Simulation summary

| Crystal | Case | Method | Remark | Stable charge from the valence band maximum to the conduction band minimum of Al0.25Ga0.75N [e] |
|---|---|---|---|---|
| N dangling bond back-bonded to two Si with H added, near the interface of Si3N4 with the polar faces of Al0.25Ga0.75N | interface 2 between Al0.25Ga0.75N (N face, (000-1)) and amorphous Si3N4, 3.4 Å into the Si3N4 | r²SCAN | one site in one model; shallow levels aren't counted; a lower structure may be missing; a form with H as a separate proton is probably lower | 0.00 |